DFT results

We ran DFT-LDA on neutral V_As (site 1 of 4) in Ga7P3As4 (space group Imm2, no. 44) (28-atom cell, μi = μi(pure element)) (remark: doubtful: it includes the strain energy of another functional's geometry) and found that its defect formation enthalpy ΔHf is 3.30 eV. When As_Te (next to 3 Ba, 2 Ca and 1 Sr) in ordered Ba0.5Sr0.25Ca0.25Te (space group P2/m, no. 10) (12.5% As substitution) is calculated with HSE06 hybrid DFT, the lattice parameter along the a axis is 8.347 Å, the b-axis length is 4.801 Å, the unit-cell edge length c is 8.181 Å, the mean distance between the dopant and its 6 nearest neighbours is 3.341 Å and the ΔV/V (per-atom volumes) is -1.423 %. We ran r2SCAN meta-GGA on I_Te in ordered ScTe0.5Se0.5 (space group R3m, no. 160) (25% I substitution) and found that its average DOS within approximately ±0.4 eV of the Fermi level is 0.593 states/eV per atom. We ran HSE06 hybrid DFT on Sc5Ge2Te2 (space group Cmce, no. 64) and found that its average DOS within approximately ±0.4 eV of the Fermi level is 0.641 states/eV per atom. When neutral Sb_Te in Sb4Te2S (space group R-3m, no. 166) (28-atom cell, μi = μi(pure element)) is calculated with r2SCAN+D3(BJ), the defect formation enthalpy ΔHf is 0.37 eV. When In_Au in face-centered cubic Au (sublattice concentration 1/27) is calculated with r2SCAN+SOC (remark: doubtful), the average DOS within approximately ±0.4 eV of the Fermi level is 0.262 states/eV per atom. We ran HSE06 hybrid DFT on Al_Zn (next to 4 Ir and 6 Zn) in SrIr5Zn7 (space group C2, no. 5) (sublattice concentration 1/14) and found that its average DOS within approximately ±0.4 eV of the Fermi level is 0.378 states/eV per atom. We ran r2SCAN meta-GGA on a neutral Fe vacancy in Sr3Ag2Fe2O5S2 (space group I4/mmm) (28-atom cell) (remark: not the ground state; doubtful: the average over energy may be far from the value at the Fermi level itself, and can even change the other way) and found that its average DOS within approximately ±0.4 eV of the Fermi level is 0.163 states/eV per atom and its spin polarization near EF is 28.85 %. When Si_Al (next to 8 Al and 3 Mn) in Mn5Al8 (space group R3m, no. 160) (sublattice concentration 1/16) is calculated with PBEsol+DMFT, the maximum long-time d-shell magnetic moment in the paramagnetic phase is 0.709 μB and the highest instantaneous on-site magnetic moment of the d electrons is 2.084 μB. When the (001) face of Na4SnSe4 (space group P-42_1c, no. 114) (d_slab = 7.3 Å) is calculated with WC, the computed minimum direct energy gap is 1.719 eV. We ran DFT (PBEsol) on ordered Zr1.5Ti0.5MoN3 (space group C2/m, no. 12) and found that its elastic Debye temperature θD is 669.8 K. We ran PET-OMat-S (machine-learned potential) on As_Se (site 2 of 5) in ordered CdS0.375Se0.625 (space group P3m1, no. 156) (sublattice concentration 1/15) and found that its energy of substitution is 1.78 eV. We ran PET-OMat-S (machine-learned potential) on Hf6InN (space group R-3) and found that its average volume per atom is 19.9 Å3/atom. We ran DFT (PBEsol) on neutral V_Ir in W2Ru3Ir3 (space group P-6m2, no. 187) (24 atoms/cell) and found that its average DOS within approximately ±0.4 eV of the Fermi level is 0.692 states/eV per atom. We ran PBEsol+DMFT on epsilon-Fe and found that its maximum long-time d-shell magnetic moment in the paramagnetic phase is 0.318 μB and its highest instantaneous on-site magnetic moment of the d electrons is 1.850 μB. When neutral Se_Te (site 4 of 6) in ordered W0.25Mo0.75Se0.5Te1.5 (space group Cm, no. 8) (24 atoms/cell) is calculated with r2SCAN+rVV10, the average outward displacement of the defect's nearest neighbors is -0.042 Å and the largest atomic shift in the host crystal is 0.043 Å.